Simulation summary

Q: What does HSE06 + one-dimensional multiphonon theory give for Ge on Si's site next to In on Si's site in diamond cubic Si (Fd-3m) (net spin 1 μB at charge 0 and 0 μB at charge -1) (remark: the carrier changes its orbital on the way; from an extrapolated curve; near or past the s-wave limit, so it only shows fast capture; such values missed their lab check badly, and real capture can be far faster)?
A: The σp(T = 300 K) for direct multiphonon capture of a hole at a defect of charge -1 is 5.6e-13 cm², the σp(T = 150 K) for direct multiphonon capture of a hole at a defect of charge -1 is 1.1e-12 cm², the σp(T = 450 K) for direct multiphonon capture of a hole at a defect of charge -1 is 3.6e-13 cm², the Cp (300 K, direct multiphonon capture, defect charge q = -1 before capture) is 8.8e-06 cm³/s and the Ea of the hole-capture cross-section σp(T) around 300 K (initial charge state q = -1) is -0.03 eV.